First-principles data

At the GGA-PBEsol level, rhombohedral lithium thiogallate [R3̄m, No. 166] shows a formation energy of -0.93 eV/atom.
According to PET-MAD-S 1.6 (machine-learned potential), a free-standing 2D crystal of HfNbSe₄ (hafnium niobium selenide) has a formation energy of -1.19 eV/atom.
At the GGA-PBE level, triclinic Mn₂FeP₁₂ (manganese iron phosphide) [P1̄, No. 2] shows a formation energy of -0.36 eV/atom.
At the GGA-PBEsol level, SrPbZr2O6 [Pmm2] shows a formation energy of -2.97 eV/atom.
At the GGA-PBE level, tetragonal sodium lanthanum titanate [P4/mmm, No. 123] shows a formation energy of -3.03 eV/atom.
According to GGA-PBEsol, orthorhombic HfTaTi₂Si₄ (hafnium tantalum titanium silicide) [Pmm2, No. 25] (remark: doubtful: it includes the strain energy of another functional's geometry) has a formation energy of -0.50 eV/atom.
At the PW91 level, Ge2Zn2SeTe3 [P4/mmm] (remark: doubtful: it includes the strain energy of another functional's geometry) shows a formation energy of -0.16 eV/atom.
According to SevenNet-0 (machine-learned potential), tetragonal indium tantalate [P4̄m2, No. 115] has a formation energy of -2.22 eV/atom.
At the GGA-PBE level, orthorhombic HfWO₅ (hafnium tungsten oxide) [Pmm2, No. 25] (remark: doubtful: it includes the strain energy of another functional's geometry) shows a formation energy of -2.54 eV/atom.
According to WC, monoclinic ordered PtGe₀.₅Si₀.₅ [P2₁/c, No. 14] has a formation energy of -0.58 eV/atom.
At the GGA-PBE level, monoclinic HfGeSiO₆ [P2, No. 3] shows a formation energy of -2.47 eV/atom.
At the optB88-vdW level, SnZn4SSe4 [C2/m] shows a formation energy of -0.50 eV/atom.
At the GGA-PBEsol level, MgAl3B8 [Fmmm] shows a formation energy of -0.12 eV/atom.
According to revPBE, Sn2CO6 [C222] (remark: doubtful: it includes the strain energy of another functional's geometry) has a formation energy of -0.81 eV/atom.
At the SevenNet-l3i5+D3(BJ) (machine-learned potential) level, monoclinic SiC₃O₈ [C2, No. 5] shows a formation energy of -1.32 eV/atom.
At the LDA level, monoclinic Zr₄SSe₆Te [Pm, No. 6] (remark: doubtful: it includes the strain energy of another functional's geometry) shows a formation energy of -1.19 eV/atom.